Simulation summary

Formula; Symmetry; Case; Method; Surface formation energy [J/m2]
MnCo3Si4(10-11); R3; -; r2SCAN; 1.9
Ca3LaCr2Ti2O12(1-12); P1; -; r2SCAN; 1.3
NbNi12Sb3; Pmm2; (100) surface, no spin; r2SCAN; 1.5
Ni2FeSbO6(0001); R3; -; r²SCAN+U; 1.3